Computed values

- zirconium nitride [#225]: r²SCAN (remark: not checked against measurements) bulk ballistic conductance per area at 300 K (along [111]) 1.16 ×10¹⁵ S/m²